Crystal, Symmetry, Functional, Result
AgInGa6, Pmm2, r2SCAN meta-GGA, elastic constant (C44) 26.3 GPa; elastic constant (C55) 21.9 GPa; elastic constant (C66) 16.0 GPa
Na2Tl2P2S6, C2/m, r²SCAN+rVV10, nearest neighbours (P–S) 2.02 Å; nearest neighbours (Na–S) 2.83 Å; nearest neighbours (Tl–S) 3.15 Å
Mn2Zr3S8, C2/m, r2SCAN meta-GGA, energy above hull 37 meV/atom; cohesive energy 5.18 eV/atom; density 3.76 g/cm³
BaCu(SeO3)2, C2/c, r2SCAN meta-GGA, mean Bader basin volume (Ba) 25.2 Å³; mean Bader basin volume (Cu) 11.5 Å³; mean Bader basin volume (Se) 15.8 Å³; mean Bader basin volume (O) 16.1 Å³
PuBr2Cl5, C2/m, r²SCAN+rVV10, mean Bader charge (Pu) 2.23 e; mean Bader charge (Br) 0.02 e; mean Bader charge (Cl) -0.46 e
SrYIn6, P4/mmm, r2SCAN meta-GGA, formation energy -0.5 eV per atom
Sr2Pt4Si2As, I-4m2, r2SCAN meta-GGA, states at the Fermi level per eV per atom of its element (Sr 4d) 0.16; states at the Fermi level per eV per atom of its element (Pt 5d) 0.32; states at the Fermi level per eV per atom of its element (Si 3p) 0.36; states at the Fermi level per eV per atom of its element (As 4s) 0.011; states at the Fermi level per eV per atom of its element (As 4p) 0.33
Cu2ZnO4, Fd-3m, r2SCAN meta-GGA, field gradient Vzz (Cu) -1.03 ×10²¹ V/m²; field gradient's asymmetry (Cu) 0.00; quadrupole coupling size (Cu) 5.47 MHz; highest NQR line (Cu) 2.73 MHz; field gradient Vzz (Zn) 0.00 ×10²¹ V/m²; field gradient Vzz (O) 1.51 ×10²¹ V/m²
RbBeVO4, Pna21, r2SCAN meta-GGA, field gradient Vzz (Rb) 3.14 ×10²¹ V/m²; field gradient's asymmetry (Rb) 0.37; quadrupole coupling size (Rb) 10.1 MHz; highest NQR line (Rb) 5.18 MHz; field gradient Vzz (Be) 0.069 ×10²¹ V/m²; field gradient's asymmetry (Be) 0.67
YbMn6Ge6, Amm2, r2SCAN meta-GGA, states at the Fermi level per eV per atom of its element (Yb 5d) 0.32; states at the Fermi level per eV per atom of its element (Yb 4f) 0.78; states at the Fermi level per eV per atom of its element (Mn 3d) 0.46; states at the Fermi level per eV per atom of its element (Ge 4s) 0.021; states at the Fermi level per eV per atom of its element (Ge 4p) 0.16
BaUZrS6, P-31c, r²SCAN+rVV10, field gradient Vzz (Zr) -3.81 ×10²¹ V/m²; field gradient's asymmetry (Zr) 0.00; quadrupole coupling size (Zr) 16.2 MHz; highest NQR line (Zr) 4.87 MHz; field gradient Vzz (S) 1.58 ×10²¹ V/m²; field gradient's asymmetry (S) 0.59
ScPS, Pnma, r2SCAN meta-GGA, colour CIELAB (L*) 70; colour CIELAB (a*) -1; colour CIELAB (b*) -4; colour CIELAB (C*) 4
In2TiCl5, Cm, HSE06 hybrid DFT, sizes of the largest moments within atomic spheres (Ti) 0.80 μB
Cu9GaAl2, P4/mmm, r2SCAN meta-GGA, width of hyperbolic range 0.00 eV; mean interband ε2 from 800 to 2500 nm 6.6
Sc3Ru2Zn, P4/mmm, r2SCAN meta-GGA, absorption of a small sphere in water (400 to 700 nm) 16 μm²/μm³; absorption of a small sphere in water (700 to 1350 nm) 9.0 μm²/μm³
BaCuScTe2S, Cmcm, r²SCAN+rVV10, elastic constant (C44) 36.5 GPa; elastic constant (C55) 28.3 GPa; elastic constant (C66) 37.3 GPa
Rb2OsO2F4, C2/m, r2SCAN meta-GGA, nearest neighbours (Os–O) 1.74 Å; nearest neighbours (Os–F) 1.98 Å; nearest neighbours (Rb–F) 2.95 Å
RbLi6NbO6, R-3m, r2SCAN meta-GGA, field gradient Vzz (O) 0.93 ×10²¹ V/m²; field gradient's asymmetry (O) 0.52; quadrupole coupling size (O) 0.575 MHz; highest NQR line (O) 0.165 MHz
CaGa6Te10, C2, r²SCAN+rVV10, electron mass (along b) 0.46 m_e; electron mass (at 2° from [10−1]) 0.64 m_e; electron mass (at 18° from [101]) 1.6 m_e
HgZnTe2, Pna21, r²SCAN+rVV10, elastic constant (C44) 15.0 GPa; elastic constant (C55) 14.9 GPa; elastic constant (C66) 17.3 GPa
Ta6W5Ge, Immm, r2SCAN meta-GGA, volume 17 Å³ per atom
Nb3Mn5Co3Al, P3m1, r2SCAN meta-GGA, bulk modulus 143 GPa
Mg2NbIr5B2, P4/mbm, r2SCAN meta-GGA, permittivity at 633 nm (ε1) 8.7; permittivity at 633 nm (ε2) 21
Ru2AgZn9, P4/mmm, r2SCAN meta-GGA, formation energy -0.1 eV per atom